Computed values

Hf4WIn3 (P4/mmm); r2SCAN; absorptive part ε2 of the interband dielectric function averaged from 800 to 2500 nm: 30
Sr2RhGe2 (C2/m); r2SCAN; absorptive part ε2 of the interband dielectric function averaged from 800 to 2500 nm: 18
Nb7P4 (C2/m); r2SCAN; absorptive part ε2 of the interband dielectric function averaged from 800 to 2500 nm: 54
Sc2Fe3Pt (P63/mmc); r2SCAN; absorptive part ε2 of the interband dielectric function averaged from 800 to 2500 nm: 48
CuSi (Immm); r2SCAN; absorptive part ε2 of the interband dielectric function averaged from 800 to 2500 nm: 31
Ti4InPN2 (P-6m2); r2SCAN; absorptive part ε2 of the interband dielectric function averaged from 800 to 2500 nm: 38
TaCuZnGa (Pmmm); r2SCAN; absorptive part ε2 of the interband dielectric function averaged from 800 to 2500 nm: 19
Sc6GeTe2Se3 (C2/m); r2SCAN; absorptive part ε2 of the interband dielectric function averaged from 800 to 2500 nm: 16
Zr5O2 (C2/c); r2SCAN; absorptive part ε2 of the interband dielectric function averaged from 800 to 2500 nm: 35
LaYGa2 (Amm2); r2SCAN; absorptive part ε2 of the interband dielectric function averaged from 800 to 2500 nm: 26
Ti5Co2 (C2/c); r2SCAN; absorptive part ε2 of the interband dielectric function averaged from 800 to 2500 nm: 44
CaPt2Au3 (P6/mmm); r2SCAN; absorptive part ε2 of the interband dielectric function averaged from 800 to 2500 nm: 31
Pr2Ga (Pnma); r2SCAN; absorptive part ε2 of the interband dielectric function averaged from 800 to 2500 nm: 38
SrLa3Co (Cmmm); r2SCAN; absorptive part ε2 of the interband dielectric function averaged from 800 to 2500 nm: 37
Ca2PtGa10 (I4/mmm); r2SCAN; absorptive part ε2 of the interband dielectric function averaged from 800 to 2500 nm: 33
NdPtIn (P-62m); r2SCAN; absorptive part ε2 of the interband dielectric function averaged from 800 to 2500 nm: 26
IrPdPt6 (P4/mmm); r2SCAN; absorptive part ε2 of the interband dielectric function averaged from 800 to 2500 nm: 88
Y4PdPt3 (Pmm2); r2SCAN; absorptive part ε2 of the interband dielectric function averaged from 800 to 2500 nm: 24
MnPdPt2 (P4/mmm); r2SCAN; absorptive part ε2 of the interband dielectric function averaged from 800 to 2500 nm: 33
Zr4AgAuC2 (Amm2); r2SCAN; absorptive part ε2 of the interband dielectric function averaged from 800 to 2500 nm: 30
NbPd14Sb (P4/mmm); r2SCAN; absorptive part ε2 of the interband dielectric function averaged from 800 to 2500 nm: 58
La3RuIn (P21/m); r2SCAN; absorptive part ε2 of the interband dielectric function averaged from 800 to 2500 nm: 36
La2RhIrP2O2 (P-4m2); r2SCAN; absorptive part ε2 of the interband dielectric function averaged from 800 to 2500 nm: 5.4
Zr2Se3 (C2/m); r2SCAN; absorptive part ε2 of the interband dielectric function averaged from 800 to 2500 nm: 15